First-principles data

Crystal  Symmetry  System  Functional  Remark  ΔE vs. Fmm2 order [meV atom⁻¹]
Ga2Al2SbPAs2  C2  -  PET-OMat-S (machine-learned potential)  -  8.510
CrN4Nb2W  Pmm2  -  optB88-vdW  doubtful: it includes the strain energy of another functional's geometry  22.98
Li3PS2Se2  P-42m  Cmm2 order with 57% unlike pairs  PET-OMAD-S (machine-learned potential)  doubtful: the cells may differ in a second way, such as a distortion that only some of them made, so their differences needn't come from the stated change  -1.810
ordered Na2MgSe0.5S1.5  P1  -  LDA  doubtful: it includes the strain energy of another functional's geometry  0.311